{"formula": "HfTa2Mn3", "sg": "P4/mmm", "case": "(110) surface, 4.3 Å film", "xc": "r²SCAN+rVV10", "work function [eV]": 4.54}